Calculations on Rh(CF₃C(O)CC(CF₃)O)(CO)₂ on Rh(211) with rev-vdW-DF2 yield a Rh–O bond length in the adsorbate of 2.18 Å and a d_max(C-F) within the adsorbate of 1.36 Å.